Computed values

Task: estimate the DD-PBE0 result for F on O's site in amorphous Ga2O3 (at an O site originally bonded to Ga at 1.86 Å, Ga at 1.86 Å, Ga at 1.89 Å, Fermi level at the conduction band minimum, against ½F2 and ½O2) (remark: a learned potential made the glass; not checked against measurements; one site in one model; may include the glass's own relaxation).
Answer: formation energy in charge state +1 1.30 eV and formation energy in charge state -1 0.18 eV

Q: What does rev-vdW-DF2//r²SCAN+rVV10 give for the reaction CH3* + H* → CH4(g) (recombinative desorption) at two bonded surface atoms (Ga-CH3 and N-H) on otherwise clean In0.25Ga0.75N(10-10) surface (1.39 nm² slab cell) (remark: not checked against measurements; one random arrangement of the alloy)?
A: The reaction energy to the separated products is 1.44 eV, the surface reaction energy excluding product desorption is 1.24 eV and the desorption energy E_des (gaseous product) is 0.19 eV.

Task: estimate the ωB97M-V/C-PCM//B3LYP-D4 result for the aqueous cleavage of the Ge-O bond of GeH2(SiH3)-OH (a cluster model of SiGe) by acid hydrolysis with H3O⁺ (3 further explicit waters, etchant at 1 mol/L, associative path) (remark: this method missed its lab check; no saddle was found, so a constrained structure stands in for it).
Answer: G_rel(TS2) at 25 °C (Ge–O bond rupture, isolated reactants = 0) 32.1 kJ mol⁻¹

Q: What does r²SCAN+rVV10 give for Br-covered Mo(110) at a coverage of 14.3 Br atoms/nm², starting from the clean surface (lateral cell area of 0.84 nm²) (remark: a rebuilt layer, which a real surface needn't reach)?
A: The average Bader charge on added Br atoms coordinated to 1 Mo is -0.45 e and the average Br–Mo bond length of added Br bonded to 1 Mo is 2.479 Å.

Task: estimate the r²SCAN ΔSCF on r²SCAN+rVV10 geometries result for a C atom (bonded to 3 H and Si; one of 3 alike) of intact adsorbed trimethyl(pyrrolidino)silane on hydroxylated monoclinic HfO2(-111), with 2.3 terminal OH and 2.3 bridging OH per nm² (coverage 0.76 per nm²) (remark: not checked against measurements).
Answer: core-level C 1s binding-energy shift (relative to C bonded to 3 H and Si in gaseous SiMe3(NC4H8)) -0.33 eV, initial-state part of the C 1s shift (relative to C bonded to 3 H and Si in gaseous SiMe3(NC4H8)) 0.86 eV and final-state (screening) part of the C 1s shift (relative to C bonded to 3 H and Si in gaseous SiMe3(NC4H8)) -1.19 eV

Q: What does LAK on r²SCAN geometries give for an O atom (bonded to 4 Zn; 3.43 Å from the defect) at an O vacancy holding one H (charge -1; as H on metal; the missing O was bonded to 4 Zn; nearest metals Zn at 1.8 Å, Zn at 1.9 Å, Zn at 2.1 Å, Zn at 2.7 Å and Zn at 3.1 Å) in non-crystalline In-Zn oxide of metal composition In:Zn = 1:5 (remark: such values missed their lab check; a learned potential made the glass; it may ionize in a larger cell; metals trap two of the electrons, and in HSE06 such forms are almost never as stable as charge +1)?
A: The nuclear quadrupole coupling constant C_Q of ¹⁷O is 1.21 MHz.

Q: What does RPBE//r²SCAN+rVV10 give for the reaction Cl* + H* → HCl(g) (recombinative desorption) at the two atoms of one dimer (Si-Cl and Si-H) on otherwise clean Si(001)-2×1, strained by −3.0% in its plane (2.22 nm² cell) (remark: not checked against measurements)?
A: The reaction energy to the separated products is 2.22 eV.

Q: What does LAK on r²SCAN geometries give for an O atom (bonded to 3 Ga; 3.59 Å from the defect) at interstitial H (charge +1; as a hydroxyl; nearest metals Ga at 2.6 Å, Zn at 2.6 Å, Ga at 2.6 Å, Ga at 2.9 Å and Ga at 3.3 Å) in In-Ga-Zn oxide (amorphous, 2:3:1 metal atomic ratio) (remark: such values missed their lab check; a learned potential made the glass)?
A: The nuclear quadrupole coupling constant C_Q of ¹⁷O is 5.02 MHz.

Q: What does rev-vdW-DF2 give for an adlayer of vtms on Al-terminated θ-CuAl2(001) (1.46 nm² cell, vtms: vinyltrimethylsilane, SiC5H12) (remark: a forced packing, past saturation)?
A: The surface work function at 4.8 adsorbates/nm² is 3.74 eV.

Task: estimate the PBEsol on rescaled r²SCAN geometries (VASP) result for substitutional La on the Ag site at the (111) intrinsic stacking fault in metallic silver (Ag) [#225] (relative to the bulk site) (remark: not checked against measurements).
Answer: segregation energy in a hexagonally stacked layer 1.2 Å from the fault centre -0.045 eV and site energy at 3.6 Å from the fault center (cubic stacking) -0.021 eV

Task: estimate the transition-state theory on rev-vdW-DF2//r²SCAN+rVV10 result for MoO2Cl2 adsorbed on a full inhibitor layer of butylphosphonic acid (bound by BuPO3H2 + OH* → PC4H10O3* + H2O; 3.4 per nm²) on a-SiO2 with a surface OH coverage of 4.1 per nm² (lateral cell area: 1.45 nm²) (remark: not checked against measurements; one patch of a glass that a learned potential made; the slab has a lower form; with estimated vibrations).
Answer: Arrhenius activation energy for molecular desorption (400 °C) 0.58 eV, log10(k_des/s⁻¹) for molecular desorption at 250 °C 11.7 and log10(k_des/s⁻¹) for molecular desorption at 400 °C 12.9

Q: What does DD-PBE0 on HSE06 geometries give for a Ga-on-N antisite (GaN) in wurtzite gallium mononitride (charge +2, spin 1, about C3v symmetry, nucleus: Ga with 4 N at 1.92 to 1.95 Å, 5.01 Å from the atom with the most spin, mean of 6 alike) (remark: the isotropic part lacks core polarization)?
A: The gallium-69 contact hyperfine constant is 14.7 MHz and the anisotropic part (A∥ − a_iso)/2 of the ⁶⁹Ga hyperfine interaction is 1.89 MHz.

Q: What does DFT (PBEsol) give for N at the fcc Rh Σ5 (310)[001] symmetric tilt GB (solute coverage of one atom per 0.91 nm²) (remark: only its sign in r2SCAN was checked against measurements)?
A: The change in ideal work of separation per segregant atom, Rice-Wang thermodynamic model, segregant at its most favourable site on either fracture surface (negative if embrittling) is -1.20 eV.

Q: What does ωB97M-V/SMD//B3LYP-D4 give for the third intermediate in the aqueous cleavage of the Si-N bond of Si(OH)3-NHSiF3 (a cluster model of silicon nitride) by H3PO4 (3 further explicit waters, etchant at 1 mol/L, associative path; at this point: adduct)?
A: The WBI of the Si–N bond to the leaving group is 0.38, the IAO-derived charge of the silicon center is 1.88 e and the intrinsic atomic orbital (IAO) charge of the departing nitrogen is -1.00 e.

Task: estimate the r²SCAN with semicore states result for an O atom (bonded to 3 In and 1 Zn at 1.97 to 2.34 Å) in amorphous In-Ga-Zn oxide (In:Ga:Zn = 2:1:1) (defect-free, quenched sample 3) (remark: such values missed their lab check; a learned potential made the glass).
Answer: nuclear quadrupole coupling constant C_Q of ¹⁷O -2.03 MHz

Q: What does ωB97M-V//ωB97X-D3(BJ) give for the gas-phase dissociation GaH2(OtBu)⁺ → GaH2 + OtBu⁺ (rearranged) (remark: not checked against measurements)?
A: The energy of dissociation at 0 K is 0.91 eV.

Q: What does B2GP-PLYP-D3(BJ)//ωB97X-D3(BJ) give for the ionizing collision of an electron with a free NbOF3 molecule producing NbF3 + O⁺ + 2e (remark: not checked against measurements; a ground state's spin is unsure)?
A: The thermochemical threshold at 0 K is 21.57 eV.

Task: estimate the RPBE//rev-vdW-DF2 result for fluorine transfer to the surface (MoF6* → MoF5* + F*) on tetragonal MoSi2(112) with Si termination and an initial F adatom density of 9.7 nm⁻² (simulation cell of 1.24 nm² in the surface plane) (remark: this method puts whole depositions too far uphill; the surface itself rearranges; the layer rearranges into a higher form than its reference, and a lower one may exist; an adsorbed state may be short-lived; it may split as it lands; may include a further rebuilding of the surface).
Answer: reaction energy at infinite separation of the adsorbed species 1.12 eV

Task: estimate the PBE0-D3(BJ)/SMD//B3LYP-D4 with no outer waters result for the aqueous conversion of [Ge(C2O4)2(H2O)2] (octahedral, singlet, ligand bound by 4 carboxyl O) to [Ge(C2HO4)(C2O4)(OH)(H2O)2] (octahedral, singlet, ligand bound by 3 carboxyl O, protonated at carboxyl O) (balanced by liquid water; ligand, in any protonation state: oxalate) (remark: not checked against measurements).
Answer: standard free energy change ΔG° at 25 °C 24.5 kJ mol⁻¹

Task: estimate the harmonic transition-state theory on RPBE//rev-vdW-DF2 result for CH3C* + O* → CH2C* + OH* on Ru(0001).
Answer: log₁₀(k1/s⁻¹), forward step, per site with θ = 1 for each adsorbed reactant, T = 200 °C -4.6, log₁₀(k1/s⁻¹), forward step, per site with θ = 1 for each adsorbed reactant, T = 300 °C -1.7, log₁₀(k1/s⁻¹), forward step, per site with θ = 1 for each adsorbed reactant, T = 400 °C 0.4 and common logarithm of the rate constant of the back reaction in s⁻¹ per site, at 300 °C and unit coverages 5.2

Q: What does r²SCAN-D4//ωB97X-D3(BJ) give for the gas-phase dissociative ionization e⁻ + SnMe(NH2)2 → Sn(NH2)2 + CH3⁺ + 2 e⁻ (remark: not checked against measurements)?
A: The thermochemical threshold at 0 K is 10.97 eV.

Task: estimate the HSE06 on r²SCAN+rVV10 geometries result for an La_Zr + V_O complex at the (010)-plane 180° domain wall in Pca2₁ orthorhombic ZrO2 (X2^- mode changes sign across the DW, polar layers unshifted (locally Pbca), q = +1, pair at (0, 0, 0) and (-0.25, -0.25, -0.25) in the nonpolar reference cell, O_3c site, 1 pair/54 Å² of DW) (remark: not checked against measurements; the defect changes its form as the wall passes; uncorrected for its images' field, which can attract the wall).
Answer: energy difference between the two domains (absolute value) 1.270 eV

Q: What does DD-r²SCAN give for a native N interstitial (N_i) in boron nitride (BN) [#216] (lowest-energy structure taken separately for each charge) (remark: not checked against measurements)?
A: The (0/-) charge transition level above the VBM is 3.76 eV, the pressure dependence of the (0/-1) level above EV, d(ET − EV)/dP is 6 meV/GPa and the pressure coefficient of EC − ε(0/-1) is -2 meV/GPa.

Task: estimate the HSE06 on r²SCAN geometries result for an O atom (bonded to 4 Zn; 2.62 Å from the defect) at interstitial H (charge -1; as H on metal; nearest metals Zn at 1.8 Å, Zn at 1.9 Å, In at 2.1 Å, Zn at 2.9 Å and Zn at 3.0 Å) in non-crystalline In-Zn oxide of metal composition In:Zn = 1:3 (remark: such values missed their lab check; a learned potential made the glass; usually not the lowest form at this charge).
Answer: nuclear quadrupole coupling constant C_Q of ¹⁷O 4.62 MHz

Task: estimate the B2GP-PLYP-D3(BJ)//ωB97X-D3(BJ) result for gaseous GaH3(PMe3) (name: trihydrido(trimethylphosphine)gallium) (remark: not checked against measurements; the ion is at best metastable).
Answer: anion vertical detachment energy (anion consists of loosely bound fragments) 1.10 eV

Q: What does scalar-relativistic r²SCAN give for the lithium–vanadium neutral-atom pair in isolation (lowest state found, a positive value means V is the positive end of the dipole)?
A: The electric dipole moment μ(r = 0.3 Å) is 0.44 D, the electric dipole moment μ(r = 0.35 Å) is 1.64 D, the electric dipole moment μ(r = 0.4 Å) is 1.78 D, the electric dipole moment μ(r = 0.45 Å) is 1.98 D, the electric dipole moment μ(r = 0.5 Å) is 2.22 D and the electric dipole moment μ(r = 0.6 Å) is 2.66 D.

Task: estimate the r²SCAN+rVV10 result for V_O near the a-Al2O3/a-In3GaZn2O8 interface (2.6 Å into the amorphous In3GaZn2O8 from interface 1, total charge 0, reaction: the O vacancy + H2 → 2 H on its cations) (remark: one path at one site in one model; not checked against measurements).
Answer: ETS − EFS 0.89 eV

Task: estimate the DFT (PBEsol) result for Y2Pd2In [#127] (at the r2SCAN equilibrium geometry).
Answer: product of bulk resistivity and electron mean free path for current along a, with constant mean free path 19.8 ×10⁻¹⁶ Ω m², ρ₀λ product along c (constant mean free path approximation) 14.6 ×10⁻¹⁶ Ω m² and ρ×λ figure of merit (constant mean free path, from the isotropic average of the conductivity tensor) 17.7 ×10⁻¹⁶ Ω m²

Q: What does ωB97M-V//ωB97X-D3(BJ) give for the gas-phase dissociation GeMe3(Me-amd)⁺ → GeMe3⁺ + Me-amd (Me-amd: N,N'-dimethylacetamidinato) (remark: not checked against measurements)?
A: The energy of dissociation at 0 K is 2.44 eV.

Task: estimate the r2SCAN meta-GGA result for GaN (wurtzite), Gd content 16.7% of cation sites (film orientation (0001), +2% biaxial strain, single quasi-random Ga40Gd8N48 supercell, mono-domain) (remark: not checked against measurements).
Answer: C11 258 GPa, C12 106 GPa, C13 99 GPa, C33 262 GPa and C44 81 GPa

Task: estimate the DFT-LDA result for AlN (wurtzite), Sc content 20.8% of cation sites (stress-free, Al38Sc10N48 SQS supercell, one configuration, monodomain).
Answer: piezo coefficient d33 14.7 pm/V, piezo coefficient d31 -5.6 pm/V, piezo coefficient d15 -3.1 pm/V and d33,f of a substrate-clamped film along the c axis 8.88 pm/V

Q: What does r²SCAN-D4//PBE0-D3(BJ) give for the gas-phase reaction GaMe2(NEtMe) → GaMe2 + NEtMe (remark: not checked against measurements)?
A: The BDE_298 is 308.0 kJ mol⁻¹.